Simulation summary

When Pca2₁ Hf₀.₅Zr₀.₅O₂ with 6.25% Gd on cation sites, compensated by vacancies on 1.56% of O sites (epitaxially strained to the (001) plane of the polar phase at +3% biaxial strain, in its own lowest-energy orientation, single Hf₁₅Zr₁₅Gd₂O₆₃ SQS) is calculated with HSE06 on r²SCAN+rVV10 geometries (remark: not checked against measurements; 4f levels left out), the theoretical band gap (counting any defect levels) is 4.95 eV.
When the gas-phase dissociative electron attachment e⁻ + Zr(iPr)(OMe)3 → Zr(iPr)(OMe)2⁻ + OCH3 is calculated with B2GP-PLYP-D3(BJ)//ωB97X-D3(BJ) (remark: not checked against measurements), the thermochemical threshold Eth(0 K) is 4.83 eV.
When the gas-phase ion-pair formation e⁻ + Si(nPr)Cl3 → Si(nPr)Cl2⁺ + Cl⁻ + e⁻ is calculated with CCSD(T)//ωB97X-D3(BJ) (remark: not checked against measurements), the thermochemical threshold Eth(0 K) is 8.31 eV.
When a Zn atom (bonded to 3 O at 1.86 to 1.88 Å) in amorphous InGaZnO4 of low density (5.24 g/cm³) (defect-free, quenched sample 5) is calculated with r²SCAN with semicore states (remark: such values missed their lab check; a learned potential made the glass), the zinc-67 quadrupolar coupling C_Q is 58.4 MHz.
When a Ga atom (bonded to 4 O; 1.84 Å from the defect) at an O vacancy (charge +2; the missing O was bonded to 2 Ga and 2 Zn; nearest metals Ga at 1.8 Å, Zn at 2.3 Å, Zn at 2.6 Å, Ga at 2.6 Å and Zn at 3.0 Å) in amorphous Ga-Zn oxide (Ga:Zn = 2:1) is calculated with DFT-r2SCAN (remark: such values missed their lab check; a learned potential made the glass; includes a lasting rearrangement of the glass), the quadrupole interaction constant C_Q of the ⁷¹Ga nucleus is -16.7 MHz and the ηQ is 0.57.
We ran r²SCAN-D4/SMD//B3LYP-D4 with 12 explicit outer waters on the ligand exchange [Mn(H₂O)₆]³⁺ + F⁻ → [MnF(H₂O)₅]²⁺ + H₂O in water (remark: the same calculation in ωB97M-V/SMD missed its lab check; the method's mean absolute error on like measurements is 1.9 log units) and found that its log₁₀ K_bind (25 °C) is 4.9.
When the W–vacancy complex (WHf–VZr) in monoclinic ordered Hf₀.₅Zr₀.₅O₂ (No. 7) (chemically ordered alloy, most stable configuration at every charge state) is calculated with DD-r²SCAN (remark: not checked against measurements), the Ω_rel for q = -3 with EF at the valence-band maximum is 5.4 Å³ and the relaxation volume for q = -3, EF at the CBM is -1.1 Å³.
We ran PBE0-D3(BJ)//ωB97X-D3(BJ) on the gas-phase reaction Hf(CH3O)3Cp + cyclo[CH2SiH2CH2SiH2] → Hf(CH2SiH2CH2SiH2OCH3)(CH3O)2Cp (second reactant: a molecular model of a carbosilane ring of two Si; surface modeled: a low-k organosilicate) (remark: not checked against measurements; the new group bends back onto the metal, which a surface may not allow; the bond is only partly broken in the product) and found that its H(products) − H(reactants) at 298 K is -52.0 kJ mol⁻¹.
When an isolated neutral As–Pd atom pair (head-on impact, CM-frame energies, lowest electronic state obtained) is calculated with scalar-relativistic Hartree-Fock (remark: not checked against measurements), the r_min(E = 1000 eV) is 0.634 angstrom and the r_min(E = 3000 eV) is 0.4582 angstrom.
When an isolated pair of neutral Ti and Rh atoms (lowest electronic state found, spin-unrestricted) is calculated with scalar-relativistic r²SCAN, the net number of unpaired spins at a separation of 1.2 Å is 1, the net number of unpaired spins at a separation of 1.3 Å is 1, the net number of unpaired spins at a separation of 1.4 Å is 1, the net number of unpaired spins at a separation of 1.5 Å is 1, the net number of unpaired spins at a separation of 1.6 Å is 1 and the net number of unpaired spins at a separation of 1.8 Å is 1.
We ran PBEsol + non-self-consistent spin-orbit coupling on rescaled r²SCAN geometries on an unsupported nanowire of diameter 0.59 nm with its axis along [001], made of tetragonal dimolybdenum nitride (No. 141) (wire stoichiometry Mo₁₂N₆, 18 atoms in the 1D unit cell, temperature 300 K, axial current flow) (remark: not checked against measurements) and found that its G_ball (ΔEF = -0.2 eV) is 1.97 G₀, its G_ball (ΔEF = -0.1 eV) is 1.47 G₀, its G_ball (ΔEF = +0.1 eV) is 0.883 G₀ and its G_ball (ΔEF = +0.2 eV) is 1.67 G₀.
When a surface Zr atom (bonded to 3 O and 4 F; 2.3 Å below the surface's top heavy atom; one of 3 alike) of fluorinated (-111) surface of monoclinic ZrO₂ with 18.0 F atoms per nm² is calculated with r²SCAN ΔSCF on r²SCAN+rVV10 geometries (remark: its lab check passed, but had no case like this; the surface is metastable, as it has a lower form; its calibration, in a metal, may not carry over; less sure for a transition metal in a compound), the Zr 3d5/2 BE (vs. E_vac, one-point calibration to experiment) is 189.86 eV.